DFT results

quartz (SiO2) in P3221, substitutional magnesium on the silicon site next to substitutional boron on the silicon site (MgSi–BSi), charge -2, spin 1/2, about C1 symmetry, nucleus: Si with 4 O at 1.59 to 1.62 Å, 3.48 Å from the atom with the most spin
functional: PBEsol on HSE06 geometries
net spin on the atom (in its Voronoi cell): 0.002 electrons

gaseous BMeCl⁻, singlet, anion of: chloro(methyl)boron
functional: ωB97X-D3(BJ)
zero-point energy: 1.030 eV
lowest harmonic wavenumber: 83 cm-1
highest harmonic wavenumber: 3096 cm-1

the aqueous oxidation of the Si-Si bond of SiF-Si at a corner of a ten-atom cage cut from silicon and capped with H, as on a (111) face (a cluster model of silicon) by HO2⁻, 3 further explicit waters, etchant at 1 mol/L, multistep oxidation
functional: r2SCAN-D4/SMD//B3LYP-D4
remark: this method missed its lab check; no saddle was found, so a constrained structure stands in for it
Gibbs energy of the second transition state relative to the separated reactants (Si-Si breaks, 25 °C): 19.6 kJ/mol

rocksalt ScSe in Fm-3m
functional: PBEsol + Boltzmann transport with electron-phonon scattering
remark: the same calculation in r2SCAN missed its lab check; the lattice has imaginary phonons at 295 K in one or more functionals
phonon-limited resistivity at 295 K: 43.1 μΩ cm
electron mean free path at 295 K, as ρλ over the phonon-limited resistivity: 2.17 nm

monoclinic HfO2 in P21/c, interstitial Ni, with the pure elements as reservoirs
functional: rev-vdW-DF2 with HSE06 band edges
remark: a lower state may be missing; not checked against measurements
formation energy with Fermi level in mid gap: 2.37 eV
most stable charge with Fermi level in mid gap: 1 e

amorphous Ga2O3, Ga atom (neighbours O at 1.83, 1.86, 1.87 and 1.87 Å; nearest metal Ga at 2.78 Å; 4.01 Å from the defect) at an O vacancy (charge +1; the missing O was bonded to 3 Ga; nearest metals Ga at 1.7 Å, Ga at 2.0 Å, Ga at 2.3 Å, Ga at 3.1 Å and Ga at 3.6 Å)
functional: LAK on r2SCAN geometries
remark: not checked against measurements; a learned potential made the glass; the isotropic part lacks core polarization; this form is never the stable one in HSE06
isotropic ⁶⁹Ga hyperfine coupling: 90.0 MHz
principal ⁶⁹Ga hyperfine value (smallest in size): 87.0 MHz
principal ⁶⁹Ga hyperfine value (middle in size): 88.0 MHz
principal ⁶⁹Ga hyperfine value (largest in size): 96.0 MHz

amorphous phase of In-Ga-Zn-O with 1:4:1 cation stoichiometry, Ga atom (bonded to 4 O; 2.27 Å from the defect) at interstitial H (charge +1; as a hydroxyl; nearest metals Ga at 2.3 Å, Zn at 2.5 Å, Ga at 2.5 Å, Ga at 2.5 Å and Zn at 2.8 Å)
functional: HSE06 on r2SCAN geometries
remark: such values missed their lab check; a learned potential made the glass
quadrupole coupling C_Q of ⁷¹Ga: 25.2 MHz

4H-SiC in P63mc, C on Si's site next to a vacancy of Si, 4H polytype, charge -2, spin 1, on the hexagonal site of Si and the quasi-cubic site of Si, about C1 symmetry, nucleus: C with 4 Si at 1.87 to 1.90 Å, 2.92 Å from the atom with the most spin, mean of 2 alike
functional: HSE06
principal ¹³C hyperfine value (smallest in size): 8.73 MHz
principal ¹³C hyperfine value (middle in size): 8.80 MHz
principal ¹³C hyperfine value (largest in size): 14.0 MHz
core-polarization part of the isotropic ¹³C hyperfine coupling: -1.50 MHz

SrTiO3 (perovskite, 8 f.u.) with Ta-for-Ti substitution (×2) and Sr vacancy (×1), minimum-energy configuration among those sampled, fully optimized, P2 symmetry, a ≤ b ≤ c in pseudocubic notation
functional: LDA
remark: not checked against measurements; the cell is polar, so this may be a frozen ferroelectric's response; omits the quantum motion that keeps real SrTiO3 non-polar; includes local shifts around the defects
ionic polarization from formal charges: 10.0 μC/cm²

wurtzite Al0.75Sc0.25N in which Zn replaces 4.17% of the cations and O replaces 4.17% of the anions, no applied stress, one SQS realization with cell contents Al34Sc12Zn2N46O2
functional: r2SCAN+rVV10
remark: this method missed its lab check
electromechanical coupling kt²: 16.1 %

gaseous HfF2(NH3)⁻, doublet, in loosely held pieces, anion of: amminedifluorohafnium
functional: ωB97X-D3(BJ)
Hirshfeld charge on the Hf atom: -0.19 e
least positive Hirshfeld charge on one F atom: -0.37 e
most positive Hirshfeld charge on one F atom: -0.35 e
Hirshfeld spin population on the Hf atom: 0.99
Hirshfeld spin population on each F atom: 0.00

pristine NiAl (110) facet, surface Al atom (bonded to 8 Ni and 6 Al; 2.1 Å below the surface's top heavy atom; one of 8 alike)
functional: r2SCAN ΔSCF on r2SCAN+rVV10 geometries
remark: its lab check passed, but had no case like this; its calibration, in a metal, may not carry over
core-level Al 2p3/2 binding energy (from the Fermi level, calibrated to one measured line): 72.27 eV